At the LAK on r²SCAN geometries level, an O atom (neighbours Ga at 1.87 Å (which has 4 O), In at 2.13 Å (5 O), Zn at 2.15 Å (5 O), In at 2.55 Å (6 O); 3.91 Å from the defect) at interstitial H (charge -1; as H on metal; nearest metals Zn at 1.6 Å, Zn at 1.8 Å, Ga at 3.0 Å, Zn at 3.4 Å and Zn at 3.4 Å) in amorphous InGaZnO4 (cooled at 3 K/ps) (remark: such values missed their lab check; a learned potential made the glass; usually not the lowest form at this charge; includes a lasting rearrangement of the glass) shows a ¹⁷O NMR quadrupolar coupling parameter C_Q of -2.62 MHz and an asymmetry parameter η of the electric field gradient tensor of 0.48.